Mo(110)/m-HfO2(010)/Mo(110) MIM structure with 5.6 added oxygen atoms per nm², O atom (bonded to 2 Hf at 2.00 to 2.07 Å and 1 Mo at 2.20 Å; 2.8 Å from the defect's centre; 2.0 Å into the monoclinic HfO2(010) from the electrode's outer plane) at Si on Mo's site (0.4 Å into the electrode from the electrode's outer plane) in a stack by r2SCAN ΔSCF (remark: atoms' shifts narrowly missed their lab check; one small model of the interface; includes a wider rearrangement of the stack) → ΔEB(O 1s) relative to the same atom in the defect-free system -0.30 eV
isolated Co adatom on Zr(0001) at an A step (square microfacet) by transition-state theory on r2SCAN+rVV10 with PBEsol's prefactor (remark: this method missed its lab check on barriers; functionals disagree on its spin; the slab's magnetism may be an artefact; the prefactor is assumed, and may be tenfold off) → interlayer mass-transport rate per path, hopping mechanism, downward, at 25 °C 4.1e+08 s⁻¹, interlayer mass-transport rate per path, hopping mechanism, downward, at 100 °C 2.5e+09 s⁻¹, interlayer mass-transport rate per path, hopping mechanism, downward, at 250 °C 2e+10 s⁻¹, interlayer mass-transport rate per path, hopping mechanism, downward, at 400 °C 6.2e+10 s⁻¹
reaction SiH3N(CH3)2* → N(CH3)2* + SiH3* on Si-terminated CoSi2(111) precovered with 3.6 N(CH3)2 per nm², 1.12 nm² cell by r2SCAN+rVV10//rev-vdW-DF2 (remark: the same calculation in rev-vdW-DF2 missed its lab check on clean surfaces' barriers; the barrier may be too high, as the path starts above the reactants' lowest state; the layer rearranges into a higher form than its reference, and a lower one may exist; the path may rise further; a lower path may have been missed; only an estimate, as no saddle converged) → Ea from the adsorbed reactant 1.83 eV, ETS relative to the gas-phase reactant 1.33 eV
β-Si3N4(0001) with 6.0 NH2 and 6.0 NH per nm², reaction N-H* + SiH2(NMe2)2 → N-SiH2(NMe2)* + HNMe2 (first ligand exchange), 1.50 nm² cell by r2SCAN+rVV10 (remark: charges from the smooth valence density) → AIM charge of the reacting H atom in the transition structure 0.47 e, AIM charge of the reacting Si atom in the transition structure 2.86 e